First-principles data

DFT-HSE06 predicts that cubic AgSnSb (space group F-43m) has a ΔH_f of 0.09 eV atom⁻¹.
DFT-PBEsol gives HfFeCoIn (space group F-43m) a minimum optical phonon frequency ω_min at the Γ point (imaginary modes negative) of 171.3 cm-1.